DFT results

an N vacancy with added S near the interface of SiO2 on the polar faces of GaN, 1.3 Å into the GaN from interface 1, the Ga face, (0001), of GaN against SiO2; r2SCAN (remark: one site in one model; shallow levels aren't counted; the defect moves or rebonds away from this site); stable charge across the gap of GaN 1 e